Computed values

r²SCAN+D3(BJ) predicts that NbPtS₄ (P2/m, #10) (remark: doubtful: the cell and its end members may not have kept one structure) has an energy of mixing from PtS2 and NbS2 in the P-3m1 structure of 140.2 meV/atom.